According to r²SCAN, CuLaGe2 in Cmcm has a ρ of 7.17 g/cm³, an energy relative to competing phases of -16 meV atom⁻¹, an atomization energy per atom of 4.57 eV per atom and an electronic DOS g(EF) of 0.27 per eV per atom. According to r²SCAN, Be3VZr3Si3 in Amm2 (remark: the magnetic order is undecided) has a largest atomic magnetic moment of 0.86 μB, a magnetization of 0.05 T, an absolute DOS spin polarization at EF of 26 % and an energy of the lowest non-ferromagnetic order relative to the ferromagnetic state of -1.7 meV per magnetic atom. At the r²SCAN level, Ag2GeS3 in Cmc21 shows a static dielectric constant ε0 of 10.3. At the r²SCAN+D4 level, 1T-Lu2CCl2 shows an E_form of -1.87 eV per atom. According to r²SCAN, SnBaS3 in Pnma has a ρ of 4.70 g/cm³, an energy relative to competing phases of 3 meV atom⁻¹ and an atomization energy per atom of 4.16 eV per atom. Experimentally, SnBaS3 (monoclinic) has a density of 4.14 g/cm³ (experimental). At the HSE06 level, AgCs2Cl in P4/mmm shows a calculated bandgap of 0.95 eV. According to PBEsol, Li4BaZn4 in P-3m1 has an E_form of -0.12 eV per atom. According to r²SCAN, of the electrons alone, at long wavelengths, TiK2S3 in Cmcm has a Δn of 0.629. At the r²SCAN level, Dy2OSe2 in Pnma shows a ρ of 7.59 g/cm³ and an energy relative to competing phases of 13 meV atom⁻¹. At the r²SCAN+rVV10 level, WB2O6 in P-3 shows a lowest optical phonon frequency of 150 cm⁻¹, a maximum zone-center phonon frequency with LO-TO splitting of 1463 cm⁻¹ and a total width of the hyperbolic bands of 415 cm⁻¹. According to r²SCAN, cubic titanium carbide has an E_form of -0.98 eV per atom. In the lab, it shows a formation enthalpy of -184.1 kJ/mol, or -0.954 eV/atom (298.15 K, oxygen bomb calorimetry). At the r²SCAN level, MgGe in P4/mmm shows a magnetic moment per atom of 0.00 μ_B/atom. According to r²SCAN, NbAlAs in P4/nmm has an E_form of -0.41 eV per atom. According to optB86b-vdW, WNb3S8 in R3m has an E_form of -1.06 eV per atom. According to r²SCAN, Au2Ca in Imma has an E_form of -0.76 eV per atom. At the r²SCAN+D4 level, lithium tetrachloroiodate (LiICl4) in P-1 shows an atomic volume of 25.2 Å³ per atom. At the r²SCAN level, YSi in Pnma shows an E_form of -0.64 eV per atom. Measurements on YSi (Cmcm) find a formation enthalpy of -135 kJ/mol (298 K). At the r²SCAN level, millerite (NiS) in R3m shows a current spin polarization P (majority minus minority) of 0.0 %, a ħω_p (minimum over directions) of 1.34 eV, a largest principal plasma frequency of 4.88 eV, a ρ × λ of 20.4 10⁻¹⁶ Ω m², a best-axis resistivity scaling figure of merit ρ0 × λ of 8.2 10⁻¹⁶ Ω m² and a (ρλ)_max (worst axis) of 79.8 10⁻¹⁶ Ω m². At the Boltzmann equation in r²SCAN level, HfAlF7 in Cmme (temperature: 300) shows an avg. lattice thermal conductivity (LTC) at room temperature with the r2SCAN meta-GGA of 6.7 W/(m K), a lowest principal lattice thermal conductivity at room temperature from the phonon Boltzmann equation with r2SCAN force constants of 4.39 W/(m K), a max-to-min anisotropy ratio of the phonon thermal conductivity at room temperature from r²SCAN BTE calculations of 2.19, a ⟨Γ/ω⟩ (phonon BTE, r2SCAN, 300 K) of 2.5 % and a wave-like tunneling fraction of the lattice thermal conductivity at room temperature from the Boltzmann transport equation with r2SCAN of 10 %. According to r²SCAN, NiZrHf in Fmmm has a ρ of 10.10 g/cm³, an energy relative to competing phases of 19 meV atom⁻¹, an atomization energy per atom of 5.88 eV per atom and an electronic DOS g(EF) of 0.76 per eV per atom. At the PBEsol with the coupling to phonons level, TlPbBi in P-6m2 shows a Sommerfeld constant γ of 7.14 mJ/(mol K²). At the r²SCAN level, Y2La4O6Te3 in I4/mmm (temperature: 300) shows a largest eigenvalue of κ_lat (r2SCAN, phonon BTE, T = 300 K) of 5.87 W/(m K), a lattice thermal conductivity along the least conductive direction at room temperature (r2SCAN) of 1.66 W/(m K), a ratio of the largest to the smallest principal lattice thermal conductivity at room temperature calculated with r2SCAN of 3.5, a mean κ_lat at room temperature with no phonon–isotope scattering (r2SCAN phonon BTE) of 4.51 W/(m K), a mean relative phonon linewidth at room temperature (r2SCAN) of 2.1 % and a four-phonon scattering rate of heat-carrying phonons normalized to their total rate at room temperature (Boltzmann equation, r2SCAN functional) of 11 %. At the an independent-particle absorption spectrum (r²SCAN, shifted to HSE06's gap) level, Rb3BN2 in R-3c (gap: HSE06, wavelength: 589, thickness: 500) shows a calculated absorption onset offset E_onset − Eg of 1.01 eV, a polarization anisotropy of the absorption onset of 0.06 eV, an abs. coeff. (589 nm) of 0.00 per μm, a theoretical maximum solar cell efficiency for a film 500 nm thick of 2.0 %, a real refractive index (589 nm) of 1.90 and a refractive-index anisotropy at 589 nm of 0.136. According to PBEsol, Ag2Pd2Lu3La2 in I4/mmm has a magnetic moment per atom of 0.00 μ_B/atom.